When tetragonal LuTh2H6 (space group I4/mmm) is calculated with PET-MAD, the thermal pressure coefficient at 300 K from a machine-learning potential is 1.71 MPa/K.